DFT results

Task: estimate the PET-OMat-S (machine-learned potential) result for Hg$_{3}$SeTe$_{2}$ (space group I$\bar{4}$m2).
Answer: lowest optical phonon at the zone centre (negative if imaginary) 24.64 cm⁻¹

Q: What does DFT (LDA) give for MgMnSe$_{2}$ (space group P4/mmm) (remark: not the ground state)?
A: The net magnetic moment is 1.1 μB/atom.